| formula | space group | functional | reflectance at a wavelength of 450 nm [%] | reflectance at a wavelength of 550 nm [%] | reflectance at a wavelength of 633 nm [%] | reflectance at a wavelength of 650 nm [%] |
|---|---|---|---|---|---|---|
| orthorhombic NaClF<sub>5</sub> | Cmcm | r2SCAN meta-GGA | 19 | 34 | 37 | 37 |
| orthorhombic La<sub>3</sub>P<sub>2</sub>Te | Immm | r²SCAN+rVV10 | 30 | 31 | 29 | 28 |
| cubic YRhBi | F-43m | r2SCAN meta-GGA | 39 | 34 | 38 | 38 |
| orthorhombic Mg<sub>3</sub>Pd | Pnma | r2SCAN meta-GGA | 79 | 83 | 83 | 84 |
| tetragonal ScHfInGa | P4mm | r2SCAN meta-GGA | 48 | 51 | 49 | 49 |
| orthorhombic Sr<sub>2</sub>InSn<sub>5</sub> | Immm | r2SCAN meta-GGA | 73 | 79 | 81 | 81 |
| orthorhombic V<sub>4</sub>CrRu | Cmmm | r2SCAN meta-GGA | 58 | 63 | 60 | 60 |
| Sr5Ga4 | C2/m | r2SCAN meta-GGA | 46 | 49 | 53 | 53 |